DFT results

formula; space group; method; remark; formation energy [eV/atom]
Mg6In2C; #123; r²SCAN+rVV10; -; -0.1
NbPd2; #63; LDA; doubtful: it includes the strain energy of another functional's geometry; -0.4
LuSc3C2F4; #8; SevenNet-l3i5+D3(BJ) (machine-learned potential); -; -2.5
Ca2MgNAs; #123; PBEsol; -; -1.1
SnInAsSe; #156; r²SCAN+rVV10; -; -0.4
BaRhSnGe2; #107; AM05; -; -0.6
C54 TiGe2; #70; r²SCAN+SOC; -; -0.4
NbMoSe3Te; #156; r²SCAN+D3(BJ); -; -0.7
In2Ga5N4As3; #8; AM05; doubtful: it includes the strain energy of another functional's geometry; -0.2
RhCoP; F-43m; r2SCAN; -; -0.6
HfAgCu4; #216; r²SCAN+SOC; -; -0.2
BaCaGe4Se10; #1; PBEsol; -; -0.6